We ran transition-state theory on rev-vdW-DF2//r2SCAN+rVV10 on the reaction Ru(tmm)(CO)3 → Ru(tmm)(CO)2* + CO* (Ru(tmm)(CO)3 = tricarbonyl(trimethylenemethane)ruthenium) at a full inhibitor layer of ethanol (bound by EtOH → C2H5O* + ½ H2; 5.7 per nm²) on bare Ru(0001) (1.57 nm² cell, gas at 10 Pa) (remark: not checked against measurements; from a constrained structure, not a true saddle; the inhibitors move aside, over an unknown barrier; the top may be a constrained point on the way into the layer; with estimated vibrations) and found that its log10 of the rate constant of the reaction from the adsorbed state in s⁻¹ (250 °C) is -8.9.

When the reaction O-H* + Ru(EtCp)2 → O-Ru(EtCp)* + EtCpH (Ru(EtCp)2 = bis(ethylcyclopentadienyl)ruthenium) at a full inhibitor layer of butylphosphonic acid (bound by BuPO3H2 + OH* → PC4H10O3* + H2O; 5.4 per nm²) on amorphous Al2O3 film surface with an areal OH density of 7.2/nm² (A = 1.11 nm², P = 10 Pa) is calculated with transition-state theory on HSE06-D3(BJ)//r2SCAN+rVV10 (remark: not checked against measurements; from a constrained structure, not a true saddle; one patch of a glass that a learned potential made; the reference layer relaxed to a lower form; the slab has a lower form; with estimated vibrations), the log10 of the rate constant of the reaction from the adsorbed state in s⁻¹ (250 °C) is -111.8.

We ran transition-state theory on optB88-vdW//r2SCAN+rVV10 on the reaction Mo(MeCp)(CO)2(NO) → Mo(MeCp)(CO)(NO)* + CO (Mo(MeCp)(CO)2(NO) = dicarbonyl(methylcyclopentadienyl)(nitrosyl)molybdenum) on beta-Si3N4 (0001) with 6.0 OH and 6.0 NH groups per nm² (A = 1.50 nm², P = 10 Pa) (remark: r2SCAN+rVV10 missed its lab check on sticking probabilities; a lower path may exist; the slab has a lower form; with estimated vibrations) and found that its log10 of the rate constant of the reaction from the adsorbed state in s⁻¹ (250 °C) is -2.0.

When the reaction Mo(C6H6)2 → C12H11Mo* + H* (by C-H scission, on the surface's metal atoms) at a full inhibitor layer of acetylacetone (enol) (bound by Hacac → C5H7O2* + ½ H2; 3.4 per nm²), less one molecule per cell, on TiN(100) (clean surface) (A = 1.78 nm², P = 10 Pa) is calculated with transition-state theory on optB88-vdW//r2SCAN+rVV10 (remark: not checked against measurements; from a constrained structure, not a true saddle; its electronic state is in doubt; with estimated vibrations), the log10 of the rate constant of the reaction from the adsorbed state in s⁻¹ (250 °C) is -15.6.

We ran transition-state theory on HSE06-D3(BJ)//r2SCAN+rVV10 on the reaction O-[C6H11]* + MoCl5 → O-MoCl4* + [C6H11]Cl at a full inhibitor layer of 3-hexyne (bound by hexyne + H* → C6H11*; 2.7 per nm²) on amorphous MoO3 with 4.1 OH per nm² (a model of molybdenum's native oxide) (1.46 nm² cell, gas at 10 Pa) (remark: not checked against measurements; a structure isn't fully relaxed; from a constrained structure, not a true saddle; one patch of a glass that a learned potential made; with estimated vibrations) and found that its log10 of the rate constant of the reaction from the adsorbed state in s⁻¹ (400 °C) is -7.9.

When the reaction Ru(EtCp)2 → Ru(EtCp)* + EtCp* (Ru(EtCp)2 = bis(ethylcyclopentadienyl)ruthenium) on bare Cu(111) surface (A = 0.88 nm², P = 10 Pa) is calculated with transition-state theory on optB88-vdW//r2SCAN+rVV10 (remark: r2SCAN+rVV10 missed its lab check on sticking probabilities; from a constrained structure, not a true saddle; with estimated vibrations), the log10 of the rate constant of the reaction from the adsorbed state in s⁻¹ (250 °C) is 4.6.

When the reaction HfCl4 → HfCl3* + Cl* on amorphous TiO2 film surface with an areal OH density of 4.1/nm² (A = 1.46 nm², P = 10 Pa) is calculated with transition-state theory on rev-vdW-DF2//r2SCAN+rVV10 (remark: this method missed its lab check on sticking probabilities; one patch of a glass that a learned potential made), the log10 of the rate constant of the reaction from the adsorbed state in s⁻¹ (250 °C) is 6.3.

We ran transition-state theory on HSE06-D3(BJ)//r2SCAN+rVV10 on the reaction O-[C3H9Si]* + ZnEt2 → O-ZnEt* + [C3H9Si]Et (ZnEt2 = diethylzinc) at a full inhibitor layer of (dimethylamino)trimethylsilane (bound by SiMe3(NMe2) + H* → SiC3H9* + C2H7N; 2.8 per nm²), less one molecule per cell, on amorphous SiO2 film surface with an areal OH density of 4.1/nm² (A = 1.45 nm², P = 10 Pa) (remark: not checked against measurements; one patch of a glass that a learned potential made; the slab has a lower form; with estimated vibrations) and found that its log10 of the rate constant of the reaction from the adsorbed state in s⁻¹ (250 °C) is -10.0.

We ran transition-state theory on HSE06-D3(BJ)//r2SCAN+rVV10 on the reaction Ge-H* + SiH2Cl2 → Ge-SiH2Cl* + HCl on Si0.5Ge0.5(100)(2×1) at 1 ML H coverage (one H on each dimer atom) (A = 1.22 nm², P = 10 Pa) (remark: r2SCAN+rVV10 missed its lab check on sticking probabilities; one random arrangement of the alloy; with estimated vibrations) and found that its log10 of the rate constant of the reaction from the adsorbed state in s⁻¹ (250 °C) is -3.7.

When the reaction MoCl5 → MoCl4* + Cl* at a full inhibitor layer of 1,3-dimethylimidazol-2-ylidene (bound by IMe → C5H7N2* + ½ H2; 2.6 per nm²), less one molecule per cell, on bare Mo(110) surface (A = 1.54 nm², P = 10 Pa) is calculated with transition-state theory on rev-vdW-DF2//r2SCAN+rVV10 (remark: not checked against measurements; with estimated vibrations), the log10 of the rate constant of the reaction from the adsorbed state in s⁻¹ (400 °C) is 12.6.

When the reaction Mo(NMe2)4 → Mo(NMe2)3* + NMe2* (with further changes of bonds; Mo(NMe2)4 = tetrakis(dimethylamido)molybdenum) on wurtzite-type CoO(0001) surface with a bridging OH coverage of 5.7 nm⁻² (model of the native oxide of Co) (A = 1.40 nm², P = 10 Pa) is calculated with transition-state theory on rev-vdW-DF2//r2SCAN+rVV10 (remark: this method missed its lab check on sticking probabilities; an electron probably moves on adsorption; includes a rearrangement of the surface; its electronic state is in doubt; this method nearly closes the oxide's gap; with estimated vibrations), the log10 of the rate constant of the reaction from the adsorbed state in s⁻¹ (250 °C) is 7.5.

We ran transition-state theory on optB88-vdW//r2SCAN+rVV10 on the reaction EtOH → OEt* + H* (by O-H scission; EtOH = ethanol) on bare Pt(111) (1.07 nm² cell, gas at 10 Pa) (remark: r2SCAN+rVV10 missed its lab check on sticking probabilities; its electronic state is in doubt; with estimated vibrations) and found that its log10 of the rate constant of the reaction from the adsorbed state in s⁻¹ (250 °C) is 5.7.

When the reaction C3H9Si* + H2O → C3H10OSi + H* at a full inhibitor layer of chlorotrimethylsilane (bound by SiMe3Cl + H* → SiC3H9* + HCl; 2.5 per nm²) on amorphous HfO2 with 6.7 OH per nm² (1.19 nm² cell, gas at 10 Pa) is calculated with transition-state theory on optB88-vdW//r2SCAN+rVV10 (remark: r2SCAN+rVV10 missed its lab check on layers' densities and losses; one patch of a glass that a learned potential made; with estimated vibrations), the log10 of the rate constant of the reaction from the adsorbed state in s⁻¹ (250 °C) is -7.5.

When the reaction O-[C4H12NSi]* + Hf(NMe2)4 → O-Hf(NMe2)3* + [C4H12NSi]NMe2 (Hf(NMe2)4 = tetrakis(dimethylamido)hafnium) at a full inhibitor layer of bis(dimethylamino)dimethylsilane (bound by SiMe2(NMe2)2 + H* → SiC4H12N* + C2H7N; 1.4 per nm²) on Cu2O(100) with 5.6×10¹⁴ cm⁻² bridging OH (copper native oxide model) (A = 1.43 nm², P = 10 Pa) is calculated with transition-state theory on HSE06-D3(BJ)//r2SCAN+rVV10 (remark: not checked against measurements; a higher saddle may lie on the way; an unconfirmed saddle; other bonds change too; with estimated vibrations), the log10 of the rate constant of the reaction from the adsorbed state in s⁻¹ (250 °C) is -8.8.

We ran transition-state theory on rev-vdW-DF2//r2SCAN+rVV10 on the reaction AlMe2(OiPr) → AlMe(OiPr)* + Me* (AlMe2(OiPr) = isopropoxodimethylaluminium) at a full inhibitor layer of bis(dimethylamino)dimethylsilane (bound by SiMe2(NMe2)2 → SiC4H12N* + C2H6N*; 1.3 per nm²) on bare W(110) surface (A = 1.48 nm², P = 10 Pa) (remark: not checked against measurements; from a constrained structure, not a true saddle; the inhibitors move aside, over an unknown barrier; the top may be a constrained point on the way into the layer; with estimated vibrations) and found that its log10 of the rate constant of the reaction from the adsorbed state in s⁻¹ (250 °C) is -4.1.

When the reaction [C6H6N]* + Hf(NMe2)4 → NMe2* + [C6H6N]Hf(NMe2)3 (Hf(NMe2)4 = tetrakis(dimethylamido)hafnium) at a full inhibitor layer of aniline (bound by aniline → C6H6N* + H*; 4.5 per nm²) on clean C54-TiSi2(001) (A = 1.57 nm², P = 10 Pa) is calculated with transition-state theory on rev-vdW-DF2//r2SCAN+rVV10 (remark: not checked against measurements; a surface atom is drawn up, over an unknown barrier; an inhibitor lifts off the surface, over an unknown barrier; from a constrained structure, not a true saddle; the slab has a lower form; with estimated vibrations), the log10 of the rate constant of the reaction from the adsorbed state in s⁻¹ (250 °C) is -34.7.